Relaxed structures from a DFT study of NH3 adsorbed on Rh(111) precovered with 1.3 hfac per nm²

They can include metastable forms and reference structures, such as a clean host or a free molecule. Learned potentials proposed many of the starting structures, and made any amorphous part.

A slab (C10F12H5NO4Rh100), relaxed in rev-vdW-DF2 with the first 50 atoms held:
132
Lattice="13.4753 0 0 -6.7377 11.67 0 0 0 25" pbc="T T F"
Rh 0 1.556 6
Rh 2.695 1.556 6
Rh 5.39 1.556 6
Rh 8.085 1.556 6
Rh 10.78 1.556 6
Rh -1.347 3.89 6
Rh 1.348 3.89 6
Rh 4.043 3.89 6
Rh 6.738 3.89 6
Rh 9.433 3.89 6
Rh -2.695 6.224 6
Rh 0 6.224 6
Rh 2.695 6.224 6
Rh 5.39 6.224 6
Rh 8.085 6.224 6
Rh -4.043 8.558 6
Rh -1.347 8.558 6
Rh 1.348 8.558 6
Rh 4.043 8.558 6
Rh 6.738 8.558 6
Rh -5.39 10.892 6
Rh -2.695 10.892 6
Rh 0 10.892 6
Rh 2.695 10.892 6
Rh 5.39 10.892 6
Rh 1.348 0.778 8.2
Rh 4.043 0.778 8.2
Rh 6.738 0.778 8.2
Rh 9.433 0.778 8.2
Rh 12.128 0.778 8.2
Rh 0 3.112 8.2
Rh 2.695 3.112 8.2
Rh 5.39 3.112 8.2
Rh 8.085 3.112 8.2
Rh 10.78 3.112 8.2
Rh -1.347 5.446 8.2
Rh 1.348 5.446 8.2
Rh 4.043 5.446 8.2
Rh 6.738 5.446 8.2
Rh 9.433 5.446 8.2
Rh -2.695 7.78 8.2
Rh 0 7.78 8.2
Rh 2.695 7.78 8.2
Rh 5.39 7.78 8.2
Rh 8.085 7.78 8.2
Rh -4.043 10.114 8.2
Rh -1.347 10.114 8.2
Rh 1.348 10.114 8.2
Rh 4.043 10.114 8.2
Rh 6.738 10.114 8.2
Rh 9.427 2.328 10.347
Rh -4.045 7.008 10.339
Rh -1.347 7.001 10.344
Rh 2.7 0.002 10.356
Rh 5.388 0.001 10.375
Rh 1.36 2.333 10.354
Rh 4.076 2.323 10.399
Rh 6.737 2.338 10.366
Rh 12.126 2.333 10.354
Rh 10.753 4.649 10.394
Rh 0.001 4.666 10.351
Rh 2.711 4.665 10.357
Rh 5.403 4.68 10.428
Rh 8.08 4.686 10.38
Rh 1.353 7.014 10.376
Rh 4.051 6.997 10.371
Rh 6.728 7.006 10.361
Rh -2.72 9.327 10.397
Rh 0 9.346 10.391
Rh 2.695 9.322 10.405
Rh 5.369 9.322 10.371
Rh 8.077 9.339 10.352
Rh 1.33 11.655 10.365
Rh 4.034 11.662 10.353
Rh 6.734 11.665 10.352
Rh 8.137 1.537 12.548
Rh 0.011 1.563 12.523
Rh 2.692 1.566 12.533
Rh 10.816 1.556 12.517
Rh -1.343 3.882 12.523
Rh 1.341 3.877 12.52
Rh 4.037 3.883 12.535
Rh 6.748 3.952 12.547
Rh -2.65 6.215 12.511
Rh -0.004 6.205 12.514
Rh 2.67 6.187 12.507
Rh 8.151 6.24 12.515
Rh -1.356 8.534 12.512
Rh -5.389 10.93 12.518
Rh -2.731 10.881 12.523
Rh 2.717 10.918 12.51
Rh 5.4 10.913 12.52
Rh 9.43 3.883 12.594
Rh -4.044 8.545 12.599
Rh 1.327 8.549 12.628
Rh 4.048 8.569 12.581
Rh 6.737 8.618 12.553
Rh 0 10.897 12.554
Rh 5.41 1.552 12.777
Rh 5.386 6.245 12.755
O 8.469 7.46 14.248
O 8.003 3.617 14.261
C 7.816 2.248 14.468
C 7.179 7.955 14.465
O 4.132 8.125 14.592
O -0.247 11.163 14.569
C 6.365 1.94 14.68
C 6.212 6.827 14.66
N 1.317 8.674 14.742
C 5.812 0.62 14.763
C 4.789 6.981 14.762
H 6.647 5.937 15.135
H 2.297 8.572 15.053
H 0.923 9.573 15.052
H 5.804 2.734 15.186
H 0.763 7.918 15.154
F 10.03 2.223 15.396
F 2.73 5.919 15.387
F -5.277 9.91 15.404
F -2.843 10.998 15.354
C 8.766 1.772 15.582
C 7.212 9.001 15.592
C 4.614 0.424 15.697
F 8.829 0.425 15.692
F 3.774 1.483 15.727
F 4.566 4.771 15.717
C 4.052 6.022 15.703
F 6.055 9.679 15.726
F 8.346 2.251 16.782
F 7.461 8.386 16.78
F 5.061 0.224 16.962
F 4.111 6.499 16.97

A slab (C10F12H5NO4Rh100), relaxed in rev-vdW-DF2 with the first 50 atoms held:
132
Lattice="13.4753 0 0 -6.7377 11.67 0 0 0 25" pbc="T T F"
Rh 0 1.556 6
Rh 2.695 1.556 6
Rh 5.39 1.556 6
Rh 8.085 1.556 6
Rh 10.78 1.556 6
Rh -1.347 3.89 6
Rh 1.348 3.89 6
Rh 4.043 3.89 6
Rh 6.738 3.89 6
Rh 9.433 3.89 6
Rh -2.695 6.224 6
Rh 0 6.224 6
Rh 2.695 6.224 6
Rh 5.39 6.224 6
Rh 8.085 6.224 6
Rh -4.043 8.558 6
Rh -1.347 8.558 6
Rh 1.348 8.558 6
Rh 4.043 8.558 6
Rh 6.738 8.558 6
Rh -5.39 10.892 6
Rh -2.695 10.892 6
Rh 0 10.892 6
Rh 2.695 10.892 6
Rh 5.39 10.892 6
Rh 1.348 0.778 8.2
Rh 4.043 0.778 8.2
Rh 6.738 0.778 8.2
Rh 9.433 0.778 8.2
Rh 12.128 0.778 8.2
Rh 0 3.112 8.2
Rh 2.695 3.112 8.2
Rh 5.39 3.112 8.2
Rh 8.085 3.112 8.2
Rh 10.78 3.112 8.2
Rh -1.347 5.446 8.2
Rh 1.348 5.446 8.2
Rh 4.043 5.446 8.2
Rh 6.738 5.446 8.2
Rh 9.433 5.446 8.2
Rh -2.695 7.78 8.2
Rh 0 7.78 8.2
Rh 2.695 7.78 8.2
Rh 5.39 7.78 8.2
Rh 8.085 7.78 8.2
Rh -4.043 10.114 8.2
Rh -1.347 10.114 8.2
Rh 1.348 10.114 8.2
Rh 4.043 10.114 8.2
Rh 6.738 10.114 8.2
Rh 9.432 6.997 10.343
Rh -2.691 9.339 10.343
Rh 8.082 9.337 10.342
Rh 5.401 0.001 10.353
Rh 10.779 0 10.436
Rh 13.464 0.002 10.369
Rh -1.351 2.338 10.373
Rh 1.347 2.331 10.354
Rh 4.048 2.333 10.354
Rh 6.752 2.325 10.357
Rh 9.457 2.318 10.378
Rh -2.69 4.662 10.358
Rh -0.023 4.665 10.393
Rh 2.683 4.675 10.353
Rh 5.394 4.664 10.354
Rh 8.09 4.658 10.353
Rh -1.357 7.007 10.417
Rh 1.338 7.023 10.393
Rh 4.045 7.004 10.353
Rh 6.762 6.984 10.393
Rh 0.008 9.335 10.358
Rh 2.69 9.337 10.373
Rh 5.382 9.344 10.369
Rh -4.015 11.658 10.393
Rh 1.374 11.657 10.378
Rh 0.042 1.566 12.501
Rh 2.712 1.559 12.521
Rh 5.381 1.587 12.52
Rh 8.068 1.566 12.526
Rh 1.363 3.895 12.526
Rh 4.028 3.898 12.527
Rh 6.707 3.882 12.52
Rh -0.002 6.225 12.53
Rh 2.698 6.208 12.526
Rh 5.396 6.208 12.521
Rh -2.718 6.283 12.535
Rh -1.411 8.549 12.535
Rh 4.055 8.517 12.501
Rh -4.095 8.588 12.496
Rh 6.733 8.554 12.51
Rh -5.389 10.898 12.51
Rh 10.782 1.581 12.593
Rh 9.386 3.869 12.557
Rh 8.089 6.227 12.6
Rh -2.696 10.887 12.6
Rh -0.005 10.943 12.557
Rh 2.674 10.877 12.593
Rh 5.424 10.872 12.618
Rh -1.355 3.91 12.757
Rh 1.326 8.554 12.757
O 9.503 5.963 14.244
O -1.761 9.796 14.243
C 9.724 4.6 14.466
C -0.47 10.285 14.466
O 11.168 1.891 14.598
O 2.597 10.388 14.598
C -2.287 4.343 14.662
C 0.484 9.145 14.662
N 5.36 10.908 14.724
C -1.677 3.05 14.763
C 1.909 9.262 14.763
H 12.039 0.228 15.009
H 4.474 10.461 15.008
H -1.751 5.17 15.144
H 0.035 8.268 15.144
H 6.155 10.45 15.177
F 5.253 0.579 15.4
F 0.299 1.848 15.4
F 7.516 4.496 15.402
F 3.937 8.15 15.402
C 8.804 4.112 15.597
C -0.508 11.326 15.597
F 7.393 0.313 15.746
F 8.816 2.776 15.745
C -0.468 2.935 15.701
F 0.335 4.02 15.688
F 2.071 7.037 15.691
C 2.611 8.274 15.703
F 9.203 4.657 16.779
F -0.782 10.708 16.778
F -0.901 2.762 16.974
F 2.546 8.737 16.974

A slab (C10F12H5NO4Rh100), relaxed in rev-vdW-DF2 with the first 50 atoms held:
132
Lattice="13.4753 0 0 -6.7377 11.67 0 0 0 25" pbc="T T F"
Rh 0 1.556 6
Rh 2.695 1.556 6
Rh 5.39 1.556 6
Rh 8.085 1.556 6
Rh 10.78 1.556 6
Rh -1.347 3.89 6
Rh 1.348 3.89 6
Rh 4.043 3.89 6
Rh 6.738 3.89 6
Rh 9.433 3.89 6
Rh -2.695 6.224 6
Rh 0 6.224 6
Rh 2.695 6.224 6
Rh 5.39 6.224 6
Rh 8.085 6.224 6
Rh -4.043 8.558 6
Rh -1.347 8.558 6
Rh 1.348 8.558 6
Rh 4.043 8.558 6
Rh 6.738 8.558 6
Rh -5.39 10.892 6
Rh -2.695 10.892 6
Rh 0 10.892 6
Rh 2.695 10.892 6
Rh 5.39 10.892 6
Rh 1.348 0.778 8.2
Rh 4.043 0.778 8.2
Rh 6.738 0.778 8.2
Rh 9.433 0.778 8.2
Rh 12.128 0.778 8.2
Rh 0 3.112 8.2
Rh 2.695 3.112 8.2
Rh 5.39 3.112 8.2
Rh 8.085 3.112 8.2
Rh 10.78 3.112 8.2
Rh -1.347 5.446 8.2
Rh 1.348 5.446 8.2
Rh 4.043 5.446 8.2
Rh 6.738 5.446 8.2
Rh 9.433 5.446 8.2
Rh -2.695 7.78 8.2
Rh 0 7.78 8.2
Rh 2.695 7.78 8.2
Rh 5.39 7.78 8.2
Rh 8.085 7.78 8.2
Rh -4.043 10.114 8.2
Rh -1.347 10.114 8.2
Rh 1.348 10.114 8.2
Rh 4.043 10.114 8.2
Rh 6.738 10.114 8.2
Rh -1.34 6.998 10.339
Rh 8.078 9.333 10.35
Rh 8.089 0.001 10.35
Rh 10.775 0.01 10.385
Rh 1.343 2.332 10.351
Rh 4.048 2.345 10.353
Rh 9.434 2.343 10.37
Rh 12.107 2.323 10.371
Rh 6.742 2.353 10.357
Rh 0 4.662 10.351
Rh 2.697 4.675 10.355
Rh 5.397 4.7 10.398
Rh 8.102 4.672 10.428
Rh 10.781 4.657 10.359
Rh -4.028 6.987 10.376
Rh 1.326 6.996 10.416
Rh 4.045 6.998 10.373
Rh 6.739 6.999 10.367
Rh -2.724 9.321 10.394
Rh 0.006 9.33 10.364
Rh 2.696 9.32 10.403
Rh 5.367 9.324 10.37
Rh -4.046 11.668 10.353
Rh -1.352 11.668 10.351
Rh 6.729 11.664 10.354
Rh 0.019 1.548 12.517
Rh 8.052 1.543 12.516
Rh 2.706 1.561 12.524
Rh 5.379 1.552 12.52
Rh -1.301 3.86 12.549
Rh 1.376 3.865 12.514
Rh 4.049 3.877 12.535
Rh 6.728 3.88 12.532
Rh 2.675 6.185 12.512
Rh 8.149 6.205 12.537
Rh -2.654 6.278 12.521
Rh -1.344 8.608 12.503
Rh -5.375 10.927 12.521
Rh -2.703 10.902 12.526
Rh -0.01 10.913 12.509
Rh 2.684 10.905 12.514
Rh 5.405 10.897 12.519
Rh 10.787 1.543 12.593
Rh -0.02 6.214 12.588
Rh -4.052 8.558 12.595
Rh 1.324 8.578 12.636
Rh 4.053 8.564 12.578
Rh 6.745 8.617 12.554
Rh 9.451 3.876 12.747
Rh 5.405 6.235 12.764
O -1.432 5.94 14.256
O 8.499 7.469 14.256
C -1.652 4.571 14.463
C 7.212 7.974 14.465
O 10.441 1.838 14.578
O 4.147 8.126 14.595
C 10.363 4.292 14.656
C 6.243 6.85 14.664
C 9.793 2.976 14.761
C 4.82 6.99 14.764
N 1.337 8.562 14.758
H 2.32 8.397 15.04
H 9.807 5.108 15.137
H 0.747 7.81 15.131
H 1.012 9.453 15.144
H 6.674 5.969 15.152
F 7.834 1.73 15.369
F 0.544 4.498 15.418
F 2.782 5.922 15.411
F -5.213 9.917 15.402
C -0.734 4.074 15.591
C 7.254 9.027 15.586
F -0.707 2.736 15.712
C 8.587 2.811 15.697
F 7.765 3.892 15.71
F 4.625 4.778 15.714
C 4.106 6.023 15.713
F 6.109 9.726 15.703
F -1.156 4.583 16.783
F 7.481 8.416 16.781
F 9.023 2.623 16.964
F 4.179 6.499 16.98
